- Ge3Br2I4 [P-3m1], +2% biaxial strain in the (0001) plane, other dimensions held: HSE06@PBE theoretical band gap 1.90 eV
- VMoB4 [Pmmm]: MACE-MPA-0 (machine-learned potential) (remark: without LO-TO splitting) highest zone-center phonon 906 cm⁻¹
- ScBi2FeO6 [R3], -1% biaxial strain in the (0001) plane: PBEsol largest spin moment on one atom 3.937 μB, energy relative to the unstrained cell 2.613 meV/atom, mean in-plane stress, positive in tension -3.000 GPa
- CdS (cadmium sulfide) [P63mc]: HSE06 theoretical band gap 2.24 eV; vs lab value: CdS (cubic, F-43m): band gap = 2.48 eV
- BaFe2ZrO6 [R3]: PBE largest spin moment on one atom 3.713 μB, hole mass (harmonic mean over directions) 2.331 m_e
- GaAlAsSb [P3m1], at 0.5 GPa: PBEsol volume 25.5 Å³ per atom
- NbW2S6, ultrathin sheet: GFN1-xTB (tight binding) density of states within about 0.2 eV of the Fermi level 0.631 states/eV per atom
- CoPd [P4/mmm]: PBE density of states within about 0.4 eV of the Fermi level 1.262 states/eV per atom, spin polarisation near the Fermi level -75.45 %, largest spin moment on one atom 1.904 μB, energy relative to the R-3m order -22.69 meV/atom; vs lab value: CoPd (phase not stated): ordered moment = 2 μB (for Co, neutron diffraction)